compound  symmetry  case  method  remark  result
wurtzite GaN co-doped with Mg on 8.33% of cation sites and O on 8.33% of anion sites  -  stress-free, one quasi-random Ga44Mg4N44O4 cell  LDA  not checked against measurements  electromechanical coupling coefficient k_t² 2.3 %
Ca₂Pd₃Ge  R3̄m, No. 166  (10-10) top surface, current in that plane and perpendicular to [-12-10], single crystal with fully diffuse surfaces  r²SCAN + a Boltzmann size-effect model  not checked against measurements; its bulk resistivity comes from a calculation that missed its lab check  film resistivity ρ at t = 5 nm, T = 295 K 19.8 μΩ cm; film resistivity ρ at t = 10 nm, T = 295 K 14.5 μΩ cm; film resistivity ρ at t = 20 nm, T = 295 K 11.6 μΩ cm